thermal ALD of Cu on Cu(111) using Cu(dmap)2 followed by H<sub>2</sub>O<sub>2</sub>, doses: 10 Pa for 2 s then 100 Pa for 10 s, with 5 s purges, dmap: 1-dimethylamino-2-propoxide by a mean-field microkinetic model on rev-vdW-DF2 (worse than guessing on published processes) (remark: this model missed its lab check; deposition by the precursor itself is probably false at low temperatures; the precursor already loosens a ligand as it lands; the model has no sink for the precursor's carbon, so any that stays limits growth; saturation is unsure, as dense layers rebuild the surface; unlimited, CVD-like growth from an endless supply of gas) → net Cu growth per cycle (200 °C) 13000 atoms/nm², net Cu growth per cycle (300 °C) 130000 atoms/nm², net Cu growth per cycle (400 °C) 120000 atoms/nm²